r²SCAN gives monoclinic Mg₇Si₄O₁₄(OH)₂ (C2) a cell length a of 10.173 Å, a unit-cell parameter b of 11.580 Å, a c of 5.660 Å and an angle β between lattice vectors a and c of 126.38 degrees. r2SCAN+D4 gives B2 TlCl (remark: without LO-TO splitting) a maximum zone-center phonon frequency (no LO-TO splitting) of 49 1/cm. In experiments on TlCl (Pm-3m), the zone-centre TO phonon is 63.71 cm⁻¹.